Calculated properties

| Formula | Symmetry | Functional | Polycrystalline shear modulus in the Voigt-Reuss-Hill approximation [GPa] | VRH Young's modulus [GPa] | Elastic stiffness constant C11 [GPa] | Elastic stiffness constant C12 [GPa] | Elastic stiffness constant C13 [GPa] |
|---|---|---|---|---|---|---|---|
| AlCuCs2Cl6 | P-3m1 | DFT-PBEsol | 6.88 | 18.10 | 30.10 | 10.39 | 5.68 |